Calculated properties

KLaTi2O6 (#121), (100) facet, 5.5 Å film | r2SCAN meta-GGA | IP 5.24 eV